Simulation summary

wurtzite GaN (P6_3mc), Ga-site Zn paired with Ga-site Mg (ZnGa–MgGa), charge -1, spin 1/2, about C1 symmetry, nucleus: Ga with 4 N at 1.94 to 1.96 Å, 4.86 Å from the atom with the most spin
functional: PBEsol on HSE06 geometries
⁶⁹Ga quadrupole coupling constant: -4.64 MHz
Voronoi spin population of the atom: 0.005 electrons